First-principles data

bare W(110), surface W atom (bonded to 10 W, and to W and Cl of the adsorbate; 0.1 Å above the adsorbate-free surface's top heavy atom; one of 4 alike) beside the adsorbed product of the step WCl4* → WCl3* + Cl* (earlier: WCl5 dissociates at its bond to Cl), coverage 0.88 per nm² by RPBE ΔSCF on r²SCAN+rVV10 geometries (remark: its lab check passed, but had no case like this; the product may have lower forms) => W 4f7/2 core-level binding energy relative to EF (calibrated against one experimental peak) 31.21 eV, W 4f7/2 CLS relative to the substrate component -0.19 eV